Simulation summary

Compound & System & Functional & Remark & Result \\
\hline
antiparallel bilayer of CdBr2 on InSe with its upper layer shifted 5/12 of the cell's long diagonal from AbbA AcB stacking & sites lettered from the bottom, anions in capitals, strained to a common lattice, AbbA BaC is at 1/3 & r2SCAN+rVV10 & not checked against measurements & E − E(AbbA BaC) 8.99 meV per unit cell; perpendicular distance between facing atomic planes of neighbouring layers 3.259 Å; out-of-plane potential difference (top minus bottom, in vacuum) 61.0 mV \\
antiparallel bilayer of SnS2 on GaS midway between AbbA BaC and AbbA CbA stacking & sites lettered from the bottom, anions in capitals, strained to a common lattice & LDA & not checked against measurements & E − E(AbbA BaC) 14.99 meV per unit cell; perpendicular distance between facing atomic planes of neighbouring layers 3.064 Å; out-of-plane potential difference (top minus bottom, in vacuum) -48.2 mV \\
antiparallel bilayer of CdI2-type PbCl2 on InSe with its upper layer shifted 1/6 of the cell's long diagonal from AbbA AcB stacking & sites lettered from the bottom, anions in capitals, strained to a common lattice, AbbA BaC is at 1/3 & r2SCAN+rVV10 & not checked against measurements & E − E(AbbA BaC) 52.02 meV per unit cell; perpendicular distance between facing atomic planes of neighbouring layers 3.469 Å; out-of-plane potential difference (top minus bottom, in vacuum) 33.0 mV \\
antiparallel bilayer of CdI2-type CaCl2 on InSe midway between AbbA BaC and AbbA CbA stacking & sites lettered from the bottom, anions in capitals, strained to a common lattice & HSE06-D3(BJ) on r2SCAN+rVV10 geometries & not checked against measurements; sensitive to the layer spacing, which this method didn't relax & E − E(AbbA BaC) 25.49 meV per unit cell \\
antiparallel-stacked heterobilayer of SnSe2 atop GaSe with the stacking sequence AbbA AcB & sites lettered from the bottom, anions in capitals, strained to a common lattice & r2SCAN+rVV10 & not checked against measurements & E − E(AbbA BaC) 71.24 meV per unit cell; perpendicular distance between facing atomic planes of neighbouring layers 3.912 Å; out-of-plane potential difference (top minus bottom, in vacuum) -31.9 mV \\
an antiparallel bilayer of HfSe2 on GaSe midway between AbbA BaC and AbbA CbA stacking & sites lettered from the bottom, anions in capitals, strained to a common lattice & r2SCAN+rVV10 & not checked against measurements & E − E(AbbA BaC) 7.98 meV per unit cell; perpendicular distance between facing atomic planes of neighbouring layers 3.340 Å; out-of-plane potential difference (top minus bottom, in vacuum) -41.9 mV \\
anti-aligned SnS2-on-GaSe bilayer in the AbbA CbA registry & sites lettered from the bottom, anions in capitals, strained to a common lattice & optB86b-vdW & not checked against measurements; sensitive to the choice of valence shells & E − E(AbbA BaC) -3.94 meV per unit cell; perpendicular distance between facing atomic planes of neighbouring layers 3.037 Å \\